Computed values

α-cristobalite SiO₂(101) with 4.9 Q³ silanols/nm², C atom (in C4H11O2Si; bonded to 2 H, C and Si) of the adsorbed product of the step O-Si(nPr)(OMe)2* + H2O → O-Si(nPr)(OH)(OMe)* + MeOH (earlier: Si(nPr)(OMe)3 binds at O-H and loses OMe as MeOH), surface concentration Γ = 0.61 nm⁻² | PBEsol ΔSCF on r2SCAN+rVV10 geometries (remark: its lab check passed, but had no case like this; the product may have lower forms) | binding energy E_b of the carbon 1s level with respect to the vacuum level of the surface without adsorbates (calibrated to one measured line) 290.08 eV
monoclinic-phase HfO₂(001) capacitor with TaN(001) electrodes, O atom (bonded to 2 Hf at 1.93 to 2.15 Å and 1 Ta at 2.11 Å; 2.0 Å into the monoclinic HfO2(001) from the electrode's outer plane) in a stack | PBEsol ΔSCF on r2SCAN geometries (remark: atoms' shifts narrowly missed their lab check; one small model of the interface; the stack has a lower, rebuilt form; the oxide's binding energies are probably too high) | XPS binding energy of O 1s with respect to the Fermi level, calibrated to a single experimental line 531.42 eV
F⁻-mediated splitting of In(OH)F(H₂O)-OIn(OH)₂(H₂O) (In₂O₃ model cluster) at its In–O bond under aqueous conditions, 3 additional explicit water molecules, 1 M etchant, pathway in which the metal first binds the incoming group | ωB97M-V/C-PCM//B3LYP-D4 (remark: this method missed its lab check; includes the metal's uptake of water; the metal may hold too few waters; forms with a further bridge, which can be much lower, were left out) | Gibbs energy change ΔG for forming the prereaction complex from the separated reactants at 25 °C -76.3 kJ/mol | relative Gibbs energy of TS1 (In-F formation, 25 °C, separated reactants taken as zero) -55.7 kJ/mol | ΔG of the intermediate vs. separated reactants (bond intact, new ligand other than H2O on the metal, 25 °C) -101.7 kJ/mol | ΔG(separated reactants → product complex) at 25 °C -54.6 kJ/mol
zinc-blende phase of Al₀.₆₇Sc₀.₃₃N in which zinc substitution for 6.25% of the cations is compensated by vacancies on 2.08% of the nitrogen sublattice, zero stress, one Al₂₉Sc₁₆Zn₃N₄₇ special quasirandom structure (SQS) | LDA (remark: not checked against measurements) | ΔE relative to wurtzite 109.9 meV per formula unit
non-crystalline HfO₂ carrying 6.7 fluorine atoms per nm² of surface, C atom (bonded to 2 C and N) of intact adsorbed aniline, surface concentration Γ = 0.84 nm⁻² | r2SCAN ΔSCF on r2SCAN+rVV10 geometries (remark: not checked against measurements; one small patch, and a learned potential made the glass; the surface is metastable, as it has a lower form) | C 1s core-level shift relative to C bonded to N and 2 C in gas-phase aniline 0.74 eV | initial-state part of the C 1s shift (relative to C bonded to N and 2 C in gaseous aniline) 1.93 eV | final-state (screening) part of the C 1s shift (relative to C bonded to N and 2 C in gaseous aniline) -1.19 eV
loss of a C atom from COH* to the Rh(111) surface, leaving OH* + C* | r2SCAN+rVV10//rev-vdW-DF2 (remark: not checked against measurements; the slab's lower magnetic state isn't used) | reaction energy with each species adsorbed separately 0.31 eV
CuAu-I ordered InGaAs₂, arsenic-on-indium antisite, total magnetic moment 0 μB for q = +2 and 1 μB for q = +1 | DD-r2SCAN + one-dimensional multiphonon theory with HSE06 coupling (remark: such values missed their lab check badly, and real capture can be far faster) | direct MPE electron capture cross section at room temperature (initial charge +2) 1.8e-13 cm²
bare ruthenium(0001), reaction Hf(NEtMe)4 → C12H31HfN4* + H* (by C-H scission; Hf(NEtMe)4 = tetrakis(ethylmethylamido)hafnium) at a full inhibitor layer of aniline (bound by aniline → C6H6N* + ½ H2; 1.9 per nm²), less one molecule per cell,, supercell area 1.57 nm², p_gas = 10 Pa | transition-state theory on r2SCAN+rVV10 (remark: not checked against measurements; assumes that the H is carried off; with estimated vibrations) | log10(r_net / s⁻¹) per site at 150 °C, competing reactions neglected 4.1 | log10(r_net / s⁻¹) per site at 250 °C, competing reactions neglected 4.1 | log10(r_net / s⁻¹) per site at 350 °C, competing reactions neglected 4.0
gas-phase DI process e⁻ + HNO₃ → 2e⁻ + NO₂⁺ + OH, parent molecule: nitric acid | ωB97M-V//ωB97X-D3(BJ) | E_th (thermochemical, 0 K) 11.76 eV
alpha-Al2O3 (R-3c), Ni on Al's site, in its lowest form at each charge | HSE06 (remark: the supercell may bias an open shell's anisotropy; not checked against measurements) | formation enthalpy change ΔH_f of the defect (q = -1, E_F = E_VBM) at -1.5% hydrostatic volumetric strain 114 meV | formation enthalpy change ΔH_f of the defect (q = -1, E_F = E_VBM) at +1.5% hydrostatic volumetric strain -113 meV | formation enthalpy change of the defect in charge state -1 with -2% equibiaxial strain in the (001) plane, Fermi energy at the valence-band edge 180 meV | formation enthalpy change of the defect in charge state -1 with +2% equibiaxial strain in the (001) plane, Fermi energy at the valence-band edge -411 meV | change in defect formation energy at -1% strain under uniaxial stress along [100] for charge state -1, most favorable orientation, Fermi level at the VBM 31 meV | change in defect formation energy at +1% strain under uniaxial stress along [100] for charge state -1, most favorable orientation, Fermi level at the VBM -73 meV
a-InGaZnO₄ at a low density of 5.24 g/cm³, O atom (neighbours Zn at 1.92 Å (which has 4 O), Zn at 2.01 Å (3 O), In at 2.07 Å (5 O), In at 2.42 Å (5 O)), defect-free quenched configuration #1, spectral broadening 1 eV, measured ZnO peak used as the energy calibration standard | r2SCAN with half a core hole (remark: not checked against measurements; a learned potential made the glass) | O K-edge absorption intensity at the top of peak 1 of 3 (as a cross section) 0.79 Mb | σ_abs at O K-edge peak 2 of 3 0.94 Mb | oxygen K-edge X-ray absorption cross section at peak 3 of 3 0.89 Mb
separation of gas-phase Sr(O₂CH) into neutral Sr and O₂CH fragments | ωB97M-V//ωB97X-D3(BJ) (remark: not checked against measurements) | BDE(0 K) 4.66 eV